First-principles data

C24H20BRb (space group I-42m) | HSE06 | calculated band gap: 4.73 eV
NaLaSiO$_4$ (space group Pnma) | HSE06 | calculated band gap: 6.06 eV
NaUVO6 (space group P21/c) | r2SCAN | calculated band gap: 2.35 eV
K$_3$ScS$_3$ (space group C2/m) | HSE06 | calculated band gap: 3.65 eV